First-principles data

compound & system & method & remark & mean length of the stretching bonds [Å] & Cartesian force constant between the bond's two atoms (along the bond) [eV/Å²] \\
\hline
Q³ α-cristobalite SiO$_{2}$(101) surface (4.9 SiOH nm⁻²) & band of the Si-O stretch of OH bonded to Si (one mode per cell) at the reacting site after the step O-H* + Hf(NEt2)4 → O-Hf(NEt2)3* + HNEt2, 1.6 nm² cell & r²SCAN+rVV10 & the product may have lower forms & 1.608 & 28.5 \\